{"formula": "elementary step SiFN(CH3)2* → SiN(CH3)2* + F* over the silicon-terminated (021) facet of C49-phase TiSi2 (axis convention a < c < b)", "xc": "harmonic transition-state theory on r2SCAN+rVV10//rev-vdW-DF2", "remark": "the same calculation in rev-vdW-DF2 missed its lab check on barriers", "log10 of the rate constant of the forward reaction in s⁻¹ at 200 °C": 3.9, "log10 of the rate constant of the forward reaction in s⁻¹ at 300 °C": 5.7, "log10 of the rate constant of the forward reaction in s⁻¹ at 400 °C": 7.0, "log10 kb (s⁻¹ per site, unit coverages) at 300 °C": 3.0}
{"formula": "the reaction cyclo[CCCH2CH2CCHCH2CH]* + O* → cyclo[CCCH2CHCCHCH2CH]* + OH* on Ir(111)", "xc": "harmonic transition-state theory on r2SCAN+rVV10//rev-vdW-DF2", "remark": "the same calculation in rev-vdW-DF2 missed its lab check on barriers; the barrier may be too low, as DFT didn't follow the whole path", "log10 of the forward reaction rate per site in s⁻¹ at unit coverages and 200 °C": -2.5, "log10 of the forward reaction rate per site in s⁻¹ at unit coverages and 300 °C": 0.3, "log10 of the forward reaction rate per site in s⁻¹ at unit coverages and 400 °C": 2.2, "log10 kb (s⁻¹ per site, unit coverages) at 300 °C": 2.7}
{"formula": "O-transfer step from adsorbed MoO2 to the Mo(321) surface, MoO2* → MoO* + O*", "xc": "harmonic transition-state theory on rev-vdW-DF2", "remark": "this method missed its lab check on barriers", "log10 of the rate constant of the forward reaction in s⁻¹ at 200 °C": 3.1, "log10 of the rate constant of the forward reaction in s⁻¹ at 300 °C": 4.9, "log10 of the rate constant of the forward reaction in s⁻¹ at 400 °C": 6.2, "log10 kb (s⁻¹ per site, unit coverages) at 300 °C": 5.7}
{"formula": "Al(CH3)2Br* → Al(CH3)2* + Br* on Al/Sc-terminated Al3Sc(111)", "xc": "harmonic transition-state theory on optB88-vdW//rev-vdW-DF2", "remark": "the same calculation in rev-vdW-DF2 missed its lab check on barriers; the saddle is mainly another motion than the bond's breaking", "log10 of the rate constant of the forward reaction in s⁻¹ at 200 °C": 10.5, "log10 of the rate constant of the forward reaction in s⁻¹ at 300 °C": 10.8, "log10 of the rate constant of the forward reaction in s⁻¹ at 400 °C": 11.1, "log10 kb (s⁻¹ per site, unit coverages) at 300 °C": 9.0, "log₁₀ of the surface reaction probability per collision from the gas phase at 300 °C": 0.0}
{"formula": "Mo(NH)(PF3)* → Mo(NH)* + PF3* on the Mo/N-terminated β-Mo2N(001) surface", "xc": "harmonic transition-state theory on optB88-vdW//rev-vdW-DF2", "remark": "the same calculation in rev-vdW-DF2 missed its lab check on barriers; an earlier saddle may be higher; no saddle was found on the path; further bonds break past the saddle", "log10 of the rate constant of the forward reaction in s⁻¹ at 200 °C": 6.1, "log10 of the rate constant of the forward reaction in s⁻¹ at 300 °C": 7.5, "log10 of the rate constant of the forward reaction in s⁻¹ at 400 °C": 8.4}
{"formula": "bond scission in adsorbed C2H2 to give 2 CH* on Rh(111)", "xc": "harmonic transition-state theory on RPBE//rev-vdW-DF2", "log10 of the rate constant of the forward reaction in s⁻¹ at 200 °C": 5.5, "log10 of the rate constant of the forward reaction in s⁻¹ at 300 °C": 6.8, "log10 of the rate constant of the forward reaction in s⁻¹ at 400 °C": 7.7, "log10 kb (s⁻¹ per site, unit coverages) at 300 °C": 2.9, "log₁₀ of the surface reaction probability per collision from the gas phase at 300 °C": 0.0}
{"formula": "CH3CH(CH2)CH3 ligand dissociation on Al/Ir-terminated IrAl(110) (Al(CH3CH(CH2)CH3)F* → AlF* + CH3CH(CH2)CH3*)", "xc": "harmonic transition-state theory on r2SCAN+rVV10//rev-vdW-DF2", "remark": "the same calculation in rev-vdW-DF2 missed its lab check on barriers", "log10 of the rate constant of the forward reaction in s⁻¹ at 200 °C": 7.1, "log10 of the rate constant of the forward reaction in s⁻¹ at 300 °C": 8.0, "log10 of the rate constant of the forward reaction in s⁻¹ at 400 °C": 8.6, "log10 kb (s⁻¹ per site, unit coverages) at 300 °C": 6.5}
{"formula": "the reaction H2O* → OH* + H* on Ru(0001) precovered with 1.9 (EtCp) per nm²", "case": "1.59 nm² cell", "xc": "harmonic transition-state theory on RPBE//rev-vdW-DF2", "remark": "the reactant is unbound in this method, so this means little", "log10 of the rate constant of the forward reaction in s⁻¹ at 200 °C": 6.7, "log10 of the rate constant of the forward reaction in s⁻¹ at 300 °C": 7.7, "log10 of the rate constant of the forward reaction in s⁻¹ at 400 °C": 8.5}
{"formula": "reaction MoH2Cp2* → MoH2(cyclo[CCHCHCHCH])(Cp)* + H* on Si-terminated tetragonal MoSi2(112) precovered with 15.7 Si per nm²", "case": "lateral cell area: 1.65 nm²", "xc": "harmonic transition-state theory on optB88-vdW//rev-vdW-DF2", "remark": "the same calculation in rev-vdW-DF2 missed its lab check on clean surfaces' barriers; the surface itself rearranges; the layer rearranges into a lower form than its reference; an adsorbed state may be short-lived; the barrier may be far too high, as the path may not begin at the reactant's lowest pose; the search may have missed a lower arrangement of the layer; the layer is metastable; may be too fast, as any rise to the separated fragments isn't counted", "log10 of the rate constant of the forward reaction in s⁻¹ at 200 °C": -11.8, "log10 of the rate constant of the forward reaction in s⁻¹ at 300 °C": -7.4, "log10 of the rate constant of the forward reaction in s⁻¹ at 400 °C": -4.2}
{"formula": "reaction cyclo[CH2CH2CH2CHCHCH]* → chd* + H* on Al-terminated Al3Ti(110)", "case": "chd: 1,3-cyclohexadiene", "xc": "harmonic transition-state theory on r2SCAN+rVV10//rev-vdW-DF2", "remark": "the same calculation in rev-vdW-DF2 missed its lab check on barriers", "log10 of the rate constant of the forward reaction in s⁻¹ at 200 °C": 1.1, "log10 of the rate constant of the forward reaction in s⁻¹ at 300 °C": 3.2, "log10 of the rate constant of the forward reaction in s⁻¹ at 400 °C": 4.7, "log10 kb (s⁻¹ per site, unit coverages) at 300 °C": 8.1}
{"formula": "C2H2* dissociation to 2 CH* on the Si termination of NiSi2(111)", "xc": "harmonic transition-state theory on rev-vdW-DF2", "remark": "this method missed its lab check on barriers; a much lower path may exist", "log10 of the rate constant of the forward reaction in s⁻¹ at 200 °C": -7.9, "log10 of the rate constant of the forward reaction in s⁻¹ at 300 °C": -4.2, "log10 of the rate constant of the forward reaction in s⁻¹ at 400 °C": -1.6, "log10 kb (s⁻¹ per site, unit coverages) at 300 °C": 5.2, "log₁₀ of the surface reaction probability per collision from the gas phase at 300 °C": -5.3}
{"formula": "decomposition of adsorbed Al(N(CH3)2)(acac) to adsorbed Al(acac) and N(CH3)2 fragments on NiAl(110) with Al/Ni termination", "case": "acac: acetylacetonate", "xc": "harmonic transition-state theory on rev-vdW-DF2", "remark": "this method missed its lab check on barriers", "log10 of the rate constant of the forward reaction in s⁻¹ at 200 °C": 1.2, "log10 of the rate constant of the forward reaction in s⁻¹ at 300 °C": 3.3, "log10 of the rate constant of the forward reaction in s⁻¹ at 400 °C": 4.9, "log10 kb (s⁻¹ per site, unit coverages) at 300 °C": 11.3}
{"formula": "dissociation of adsorbed CH3NHC into CH2NHC* and H* on Si-terminated CoSi2(111)", "xc": "harmonic transition-state theory on optB88-vdW//rev-vdW-DF2", "remark": "the same calculation in rev-vdW-DF2 missed its lab check on barriers", "log10 of the rate constant of the forward reaction in s⁻¹ at 200 °C": -4.4, "log10 of the rate constant of the forward reaction in s⁻¹ at 300 °C": -1.6, "log10 of the rate constant of the forward reaction in s⁻¹ at 400 °C": 0.5, "log10 kb (s⁻¹ per site, unit coverages) at 300 °C": -0.1}
{"formula": "CH3CH(CH3)NCHCHNH* → CH3CH(CH3)NCHCHN* + H* on Ni/Si-terminated NiSi(111)", "xc": "harmonic transition-state theory on RPBE//rev-vdW-DF2", "remark": "the surface itself rearranges", "log10 of the rate constant of the forward reaction in s⁻¹ at 200 °C": 4.0, "log10 of the rate constant of the forward reaction in s⁻¹ at 300 °C": 5.8, "log10 of the rate constant of the forward reaction in s⁻¹ at 400 °C": 7.1}
{"formula": "reaction Ru(Me-amd)* → Ru(CH3NC(CH3)NCH2)* + H* on Al-terminated RuAl(100)", "case": "Me-amd: N,N'-dimethylacetamidinate", "xc": "harmonic transition-state theory on optB88-vdW//rev-vdW-DF2", "remark": "the same calculation in rev-vdW-DF2 missed its lab check on barriers; the barrier may be too low, as DFT didn't follow the whole path", "log10 of the rate constant of the forward reaction in s⁻¹ at 200 °C": 3.8, "log10 of the rate constant of the forward reaction in s⁻¹ at 300 °C": 5.5, "log10 of the rate constant of the forward reaction in s⁻¹ at 400 °C": 6.6, "log10 kb (s⁻¹ per site, unit coverages) at 300 °C": 0.0}
{"formula": "Al(CH3)2ClI* decomposition to Al(CH3)ClI* + CH3* on an Al-terminated γ-TiAl(110) slab", "xc": "harmonic transition-state theory on RPBE//rev-vdW-DF2", "log10 of the rate constant of the forward reaction in s⁻¹ at 200 °C": -0.6, "log10 of the rate constant of the forward reaction in s⁻¹ at 300 °C": 1.7, "log10 of the rate constant of the forward reaction in s⁻¹ at 400 °C": 3.3, "log10 kb (s⁻¹ per site, unit coverages) at 300 °C": 0.5}
{"formula": "the reaction SiCl2SiCl3* → SiCl3* + SiCl2* on Si-terminated NbSi2(10-12)", "xc": "harmonic transition-state theory on r2SCAN+rVV10//rev-vdW-DF2", "remark": "the same calculation in rev-vdW-DF2 missed its lab check on barriers; the saddle has no imaginary mode on a rigid slab", "log10 of the rate constant of the forward reaction in s⁻¹ at 200 °C": 8.0, "log10 of the rate constant of the forward reaction in s⁻¹ at 300 °C": 8.7, "log10 of the rate constant of the forward reaction in s⁻¹ at 400 °C": 9.3, "log10 kb (s⁻¹ per site, unit coverages) at 300 °C": 5.4}
{"formula": "CH3CH(ads) → CH3C(ads) + H(ads) on Ni-terminated δ-Ni2Si(100) (axes b < a < c)", "xc": "harmonic transition-state theory on RPBE//rev-vdW-DF2", "log10 of the rate constant of the forward reaction in s⁻¹ at 200 °C": 6.1, "log10 of the rate constant of the forward reaction in s⁻¹ at 300 °C": 7.3, "log10 of the rate constant of the forward reaction in s⁻¹ at 400 °C": 8.2, "log10 kb (s⁻¹ per site, unit coverages) at 300 °C": 9.8}
{"formula": "the reaction TaF* + H* → Ta* + HF* on Si-terminated TaSi2(10-12)", "xc": "harmonic transition-state theory on rev-vdW-DF2", "remark": "this method missed its lab check on barriers; only an estimate, as no saddle converged", "log10 of the forward reaction rate per site in s⁻¹ at unit coverages and 200 °C": -14.6, "log10 of the forward reaction rate per site in s⁻¹ at unit coverages and 300 °C": -9.4, "log10 of the forward reaction rate per site in s⁻¹ at unit coverages and 400 °C": -5.7}
{"formula": "Langmuir–Hinshelwood step Rh(CH2CHCH2)(CO)2* + H* → Rh(CO)2* + CH3CHCH2* on the Si termination of RhSi(011) (structure type MnP, lattice constants b < a < c)", "xc": "harmonic transition-state theory on rev-vdW-DF2", "remark": "this method missed its lab check on barriers; only an estimate, as no saddle converged", "log10 of the forward reaction rate per site in s⁻¹ at unit coverages and 200 °C": 9.5, "log10 of the forward reaction rate per site in s⁻¹ at unit coverages and 300 °C": 10.2, "log10 of the forward reaction rate per site in s⁻¹ at unit coverages and 400 °C": 10.7, "log10 kb (s⁻¹ per site, unit coverages) at 300 °C": 5.5}
{"formula": "decomposition of adsorbed SiH2OC(CH3)(CHC(CH3)(O)) to adsorbed SiHOC(CH3)(CHC(CH3)(O)) and an adsorbed hydrogen atom on the silicon-terminated (011) surface of PtSi (indexed with b < a < c)", "xc": "harmonic transition-state theory on optB88-vdW//rev-vdW-DF2", "remark": "the same calculation in rev-vdW-DF2 missed its lab check on barriers; an earlier saddle may be higher; no saddle was found on the path", "log10 of the rate constant of the forward reaction in s⁻¹ at 200 °C": 12.9, "log10 of the rate constant of the forward reaction in s⁻¹ at 300 °C": 13.0, "log10 of the rate constant of the forward reaction in s⁻¹ at 400 °C": 13.1, "log10 kb (s⁻¹ per site, unit coverages) at 300 °C": 9.1}
{"formula": "the reaction AlI2* → AlI* + I* on Cu(111)", "xc": "harmonic transition-state theory on r2SCAN+rVV10//rev-vdW-DF2", "remark": "the same calculation in rev-vdW-DF2 missed its lab check on barriers; the saddle has no imaginary mode on a rigid slab", "log10 of the rate constant of the forward reaction in s⁻¹ at 200 °C": 12.6, "log10 of the rate constant of the forward reaction in s⁻¹ at 300 °C": 12.6, "log10 of the rate constant of the forward reaction in s⁻¹ at 400 °C": 12.6, "log10 kb (s⁻¹ per site, unit coverages) at 300 °C": 11.1}
{"formula": "reaction Al(C2H5)2* + TaI5* → Al(C2H5)2I* + TaI4* on the Al-terminated Al3Ta(110) surface", "xc": "harmonic transition-state theory on r2SCAN+rVV10//rev-vdW-DF2", "remark": "the same calculation in rev-vdW-DF2 missed its lab check on barriers; a lower minimum lies just before the saddle; further bonds break past the saddle", "log10 of the forward reaction rate per site in s⁻¹ at unit coverages and 200 °C": 13.0, "log10 of the forward reaction rate per site in s⁻¹ at unit coverages and 300 °C": 13.1, "log10 of the forward reaction rate per site in s⁻¹ at unit coverages and 400 °C": 13.1}
{"formula": "surface reaction Ti(NH2)F4* + H* ⟶ Ti(NH2)F3* + HF* on the N/Ti-terminated TiN(100) slab", "xc": "harmonic transition-state theory on optB88-vdW//rev-vdW-DF2", "remark": "the same calculation in rev-vdW-DF2 missed its lab check on barriers; a reactant or product has no intact minimum", "log10 of the forward reaction rate per site in s⁻¹ at unit coverages and 200 °C": -6.0, "log10 of the forward reaction rate per site in s⁻¹ at unit coverages and 300 °C": -2.7, "log10 of the forward reaction rate per site in s⁻¹ at unit coverages and 400 °C": -0.3}
{"formula": "the reaction RhCp(CO)2* → RhCp(CO)* + CO* on Al/Rh-terminated RhAl(110)", "xc": "harmonic transition-state theory on rev-vdW-DF2", "remark": "this method missed its lab check on barriers", "log10 of the rate constant of the forward reaction in s⁻¹ at 200 °C": 10.2, "log10 of the rate constant of the forward reaction in s⁻¹ at 300 °C": 10.7, "log10 of the rate constant of the forward reaction in s⁻¹ at 400 °C": 11.0, "log10 kb (s⁻¹ per site, unit coverages) at 300 °C": 3.8, "log₁₀ of the surface reaction probability per collision from the gas phase at 300 °C": 0.0}
{"formula": "the reaction SiH4* + F* → SiH3* + HF* on Si-terminated tetragonal WSi2(112)", "xc": "harmonic transition-state theory on rev-vdW-DF2", "remark": "this method missed its lab check on barriers", "log10 of the forward reaction rate per site in s⁻¹ at unit coverages and 200 °C": -8.6, "log10 of the forward reaction rate per site in s⁻¹ at unit coverages and 300 °C": -5.1, "log10 of the forward reaction rate per site in s⁻¹ at unit coverages and 400 °C": -2.6, "log10 kb (s⁻¹ per site, unit coverages) at 300 °C": 3.1}